First-principles data

F3NSrTi (space group Cmc2_1) / r²SCAN+rVV10 / net moment 0.00 μB/atom
gamma-ILiO3 / PBE / theoretical least direct gap 3.62 eV